Simulation summary

SiH2Cl2* dissociating into SiH2Cl* and Cl* on Ru/Si-terminated RuSi (CsCl type) (110) precovered with 6.2 CO per square nanometre, supercell area of 0.97 nm²
functional: harmonic transition-state theory on r²SCAN+rVV10//rev-vdW-DF2
remark: the same calculation in rev-vdW-DF2 missed its lab check on clean surfaces' barriers
log10 kf(200 °C) in s⁻¹: 1.8
log10 kf(300 °C) in s⁻¹: 3.7
log10 kf(400 °C) in s⁻¹: 5.0
base-10 logarithm of the reaction probability per incident gas molecule at 300 °C, if not blocked by the layer: -2.2